r²SCAN+rVV10 gives initially bare Pt(111), after adsorbing 1.2 H per nm² (0.80 nm² cell) (remark: r2SCAN+rVV10's magnetism here may be an artefact; this method missed its lab check on level shifts) a work function of 5.74 eV and a work function change relative to the unmodified surface of -0.06 eV. RPBE//r²SCAN+rVV10 gives initially bare Al(110), after adsorbing 4.4 Br per nm² (0.90 nm² cell) (remark: r2SCAN+rVV10 missed its lab check on level shifts) a work function of 4.82 eV and a work function change relative to the unmodified surface of 0.79 eV. r²SCAN+rVV10 gives an inhibitor layer of butyltrihydroxysilane (bound by Si(nBu)(OH)3 → SiC4H11O3* + ½ H2) on bare TiN(100) slab (1.78 nm² cell, 0.6 molecules per nm²) (remark: its electronic state is in doubt) a work function of 2.88 eV. r²SCAN+rVV10 gives initially bare CoSi2(111), ending in a Si-Co-Si trilayer, after adsorbing 12.8 H per nm² (1.10 nm² cell) a work function of 4.75 eV and a work function change relative to the unmodified surface of -0.58 eV. r²SCAN+rVV10 gives one Cs atom on free-standing graphene with a four-atom hole (one C and its three neighbours) (where it lands, in a periodic sheet of 68 atoms) a work function on the adatom side of the sheet of 3.65 eV. rev-vdW-DF2 gives N(CH₃)₂-covered Al/Ni-terminated NiAl(110) (0.94 nm² cell) a surface work function at 1.1 adsorbates/nm² of 4.25 eV, a mean net charge per adsorbate from Bader analysis, coverage 1.1 per nm² of -0.86 e, a surface work function at 2.1 adsorbates/nm² of 3.82 eV, a mean net charge per adsorbate from Bader analysis, coverage 2.1 per nm² of -0.79 e, a surface work function at 3.2 adsorbates/nm² of 3.52 eV and a mean net charge per adsorbate from Bader analysis, coverage 3.2 per nm² of -0.77 e. rev-vdW-DF2 predicts that an adlayer of CO on Al/Ir-terminated IrAl(110) (1.02 nm² cell) has a surface work function at 7.8 adsorbates/nm² of 5.22 eV, a mean net charge per adsorbate from Bader analysis, coverage 7.8 per nm² of -0.19 e, a surface work function at 9.8 adsorbates/nm² of 5.22 eV, a mean net charge per adsorbate from Bader analysis, coverage 9.8 per nm² of -0.22 e, a surface work function at 11.7 adsorbates/nm² of 5.28 eV and a mean net charge per adsorbate from Bader analysis, coverage 11.7 per nm² of -0.25 e. PBEsol predicts that a freestanding [100]-oriented nanowire, 1.27 nm in diameter, of CoAl [Pm-3m, cubic] (32 atoms per repeat, as Al16Co16) (remark: this method missed its lab check on elements' work functions) has a work function of 4.32 eV. RPBE on rescaled r²SCAN geometries gives a free-standing 0.56 nm diameter [100] nanowire of MoSi2 [I4/mmm] (6 atoms per repeat, as Mo2Si4) (remark: this method missed its lab check on elements' work functions; partly reconstructed from the ideal cut; counted from a Fermi level inside its gap) a work function of 4.17 eV. rev-vdW-DF2//r²SCAN+rVV10 gives initially bare Ir(111), after adsorbing 3.9 S per nm² (0.76 nm² cell) (remark: r2SCAN+rVV10 missed its lab check on level shifts) a work function of 5.26 eV and a work function change relative to the unmodified surface of -0.50 eV. PBEsol on rescaled r²SCAN geometries gives a freestanding (100) thin film (t = 2.32 nm) of Cu [Fm-3m, cubic] (13 atomic layers) (remark: this method missed its lab check on elements' work functions) a work function of 4.63 eV. PBEsol on rescaled r²SCAN geometries gives a freestanding (100) thin film (t = 0.66 nm) of CoSi [P2₁3, cubic] (12 atomic layers, both faces Co/Si-terminated and cut 0.87 Å above the next Co/Si layer, with 5.2 O atoms/nm² adsorbed in an ordered layer on the top face) (remark: this method missed its lab check on elements' work functions) a (Φ_top + Φ_bottom)/2 of 4.97 eV. r²SCAN+rVV10 gives a full inhibitor layer of ethanethiol (bound by EtSH → C2H5S* + ½ H2) on clean Ru(0001) surface (1.57 nm² cell, 6.3 molecules per nm²) a work function of 2.91 eV. r²SCAN gives a freestanding [110]-oriented nanowire, 0.83 nm in diameter, of Ta [Im-3m, cubic] (14 atoms per repeat) (remark: this method missed its lab check on elements' work functions; magnetic here, unlike the bulk, perhaps spuriously) a work function of 3.50 eV. r²SCAN+rVV10 predicts that one Bi atom on free-standing graphene with a single C vacancy (where it lands, in a periodic sheet of 71 atoms) has a work function on the adatom side of the sheet of 4.12 eV. rev-vdW-DF2 predicts that SiH₃ adlayer on Si-terminated NbSi₂(10-12) (1.53 nm² cell) has a surface work function at 5.2 adsorbates/nm² of 4.49 eV, a mean net charge per adsorbate from Bader analysis, coverage 5.2 per nm² of -0.19 e, a surface work function at 6.5 adsorbates/nm² of 4.66 eV, a mean net charge per adsorbate from Bader analysis, coverage 6.5 per nm² of -0.13 e, a surface work function at 7.8 adsorbates/nm² of 4.64 eV and a mean net charge per adsorbate from Bader analysis, coverage 7.8 per nm² of -0.16 e. rev-vdW-DF2 predicts that single K atom on unsupported 1H-phase TaS₂ monolayer with one Ta atom removed (where it lands, in a periodic sheet of 47 atoms) has a work function on the adatom side of the sheet of 6.11 eV. rev-vdW-DF2 predicts that carbon adatom layer on the aluminum-terminated Al₃Ti(110) surface (1.4 nm² cell) has a surface work function at 0.7 adsorbates/nm² of 4.31 eV and a mean net charge per adsorbate from Bader analysis, coverage 0.7 per nm² of -2.43 e. r²SCAN+rVV10 gives a coherent epitaxial Hf layer on clean TiC(100) (2 monolayers) a work function of 4.27 eV, a nearest-neighbor distance from the first layer to substrate C of 2.28 Å, an absolute value of the Hirshfeld-projected spin moment per atom, top layer of 0.55 μ_B and a top-layer d-band center, εd − EF of 1.74 eV. rev-vdW-DF2 gives a SiCl adsorbate layer on Si-terminated PtSi(011), indexed with b < a < c (1.58 nm² cell) a surface work function at 6.3 adsorbates/nm² of 5.50 eV, a mean net charge per adsorbate from Bader analysis, coverage 6.3 per nm² of 0.26 e, a surface work function at 8.2 adsorbates/nm² of 5.58 eV, a mean net charge per adsorbate from Bader analysis, coverage 8.2 per nm² of 0.23 e, a surface work function at 8.9 adsorbates/nm² of 5.43 eV and a mean net charge per adsorbate from Bader analysis, coverage 8.9 per nm² of 0.20 e. rev-vdW-DF2 predicts that an adlayer of Al(CH3) on Mo(111) (1.2 nm² cell) (remark: at best metastable in rev-vdW-DF2) has a surface work function at 11.6 adsorbates/nm² of 4.16 eV, a mean net charge per adsorbate from Bader analysis, coverage 11.6 per nm² of 0.40 e, a surface work function at 12.5 adsorbates/nm² of 4.07 eV and a mean net charge per adsorbate from Bader analysis, coverage 12.5 per nm² of 0.39 e. r²SCAN+rVV10 gives an inhibitor layer of pentanenitrile (bound by BuCN → C5H8N* + ½ H2) on clean W(110) surface (1.48 nm² cell, 0.7 molecules per nm²) a work function of 4.23 eV. RPBE on rescaled r²SCAN geometries gives a free-standing 3.04 nm thick (100) film of Rh [Fm-3m] (16 atomic layers) (remark: this method missed its lab check on elements' work functions) a work function of 4.88 eV. r²SCAN+rVV10 predicts that pseudomorphic Ag on bare TiN(100) (2 monolayers) has a work function of 4.27 eV, a nearest-neighbor distance from the first layer to substrate N of 2.39 Å, a first-layer Bader charge per atom of -0.02 e, an absolute value of the Hirshfeld-projected spin moment per atom, top layer of 0.00 μ_B and a top-layer d-band center, εd − EF of -4.37 eV. rev-vdW-DF2 gives lone tin atom on a free-standing one-layer 1H-NbS₂ membrane with one vacant S column (two S atoms missing) (where it lands, in a periodic sheet of 46 atoms) a work function on the adatom side of the sheet of 5.80 eV. rev-vdW-DF2 predicts that an atomic C adlayer on N-terminated ε-TaN(10-11) (1.12 nm² cell) (remark: the surface itself rearranges) has a surface work function at 8.9 adsorbates/nm² of 5.44 eV, a mean net charge per adsorbate from Bader analysis, coverage 8.9 per nm² of -0.52 e, a surface work function at 9.8 adsorbates/nm² of 5.36 eV, a mean net charge per adsorbate from Bader analysis, coverage 9.8 per nm² of -0.45 e, a surface work function at 10.7 adsorbates/nm² of 5.63 eV and a mean net charge per adsorbate from Bader analysis, coverage 10.7 per nm² of -0.48 e. rev-vdW-DF2 predicts that an adlayer of acac on Al-terminated RuAl(100) (1.61 nm² cell, acac: acetylacetonate) (remark: a forced packing, past saturation) has a surface work function at 5.6 adsorbates/nm² of 4.27 eV and a mean net charge per adsorbate from Bader analysis, coverage 5.6 per nm² of -0.98 e. rev-vdW-DF2 predicts that an adlayer of atomic C on Si-terminated C54-TiSi2(111) (1.36 nm² cell) (remark: lies above a mixture of thinner and denser layers in rev-vdW-DF2) has a surface work function at 2.2 adsorbates/nm² of 4.76 eV and a mean net charge per adsorbate from Bader analysis, coverage 2.2 per nm² of -2.25 e. r²SCAN+rVV10 predicts that pseudomorphic Nb/Rh(110) (2 monolayers) (remark: the slab's magnetism may be an artefact) has a work function of 3.86 eV, a nearest-neighbor distance from the first layer to substrate Rh of 2.70 Å, a first-layer Bader charge per atom of 0.67 e, an absolute value of the Hirshfeld-projected spin moment per atom, top layer of 0.09 μ_B and a top-layer d-band center, εd − EF of 0.79 eV. r²SCAN+rVV10 gives isolated Mo atom on suspended pristine graphene (where it lands, in a periodic sheet of 72 atoms) a work function on the adatom side of the sheet of 4.17 eV. rev-vdW-DF2 predicts that an adlayer of NO on Si-terminated tetragonal WSi2(112) (1.24 nm² cell) has a surface work function at 0.8 adsorbates/nm² of 4.78 eV and a mean net charge per adsorbate from Bader analysis, coverage 0.8 per nm² of -2.24 e. r²SCAN+rVV10 predicts that pseudomorphic W on monolayer MoS2 (3 monolayers) has a work function of 4.38 eV, a nearest-neighbor distance from the first layer to substrate S of 2.40 Å, a first-layer Bader charge per atom of 0.47 e, an absolute value of the Hirshfeld-projected spin moment per atom, top layer of 0.00 μ_B and a top-layer d-band center, εd − EF of 0.33 eV.